With r2SCAN on r2SCAN+rVV10 geometries, we obtain for a surface Si atom (bonded to F and 3 Si, and to N of the adsorbate; 1.3 Å below the adsorbate-free surface's top heavy atom) beside intact adsorbed pyridine on F/Si(111) (1 ML, one F on each top Si) (adsorption density 0.87 nm⁻²) (remark: an idealized termination) a ground-state QTAIM charge of Si of 1.36 e and a Bader charge on Si in the core-hole state, including the charge of the hole of 0.22 e.